Simulation summary

moganite (SiO2) (+2% strain along [001], no Poisson relaxation) was studied in mBJ (remark: doubtful), where its harmonic average of the effective mass of holes over crystal directions equals 4.149 mₑ. monoclinic Ag1 I4 Sc1 [P2/m, monoclinic] was studied in HSE06, where its computed direct gap Eg,dir equals 1.920 eV. C15 KBi2 was studied in LAK (remark: doubtful), where its density of states N(E) averaged over approximately EF ± 0.2 eV equals 0.637 states/eV per atom. Within r2SCAN, monoclinic Mg2 Nb1 O6 Y1 [Cc, monoclinic] is found to have a lattice constant a of 11.53 Å, a lattice parameter b of 7.910 Å, a c-axis lattice parameter of 6.095 Å, a volumetric mass density of 4.187 g/cm³, a mean distance to the closest neighbouring atom of 1.961 Å and a lattice angle β of the conventional cell of 111.3 deg.